crystal, space group, system, functional, remark, Eb of the most stable configuration found (Eb > 0 for attraction) [eV]
Cu, "Fm3̄m, no. 225", "interstitial H paired with Mn substituting for Cu, 108 atoms in the defect-free supercell", DFT (r2SCAN), not checked against measurements, 0.013